First-principles data

Task: estimate the HSE06+D3(BJ) result for Sn$_{2}$TaSe$_{4}$Te$_{2}$ (space group C2/m) ((001)-plane biaxial strain: -0.5%).
Answer: V/N 25.3 Å³ per atom